PET-OMAD-S (machine-learned potential) predicts that CGe3Si6 (space group No. 160) has a V/N of 18.6 Å3/atom.